Simulation summary

| Crystal | Symmetry | Theory | Result |
|---|---|---|---|
| LiCrBO3 | P-1 | r²SCAN+U | magnetization M 0.00 μB/atom |
| Y4Rh3Ga16 | P4/mmm | r2SCAN meta-GGA | average partial charge on yttrium by Bader partitioning 1.56 e; average partial charge on rhodium by Bader partitioning -1.05 e; average partial charge on gallium by Bader partitioning -0.19 e |
| Fe4Al2C | I41/amd | r2SCAN meta-GGA | volume per atom 11.3 A^3/atom |
| MnSn2F6 | C2/c | r²SCAN+U+rVV10 | ⟨V_Bader⟩(Mn) 11.1 Å³; ⟨V_Bader⟩(Sn) 23.0 Å³; ⟨V_Bader⟩(F) 15.2 Å³ |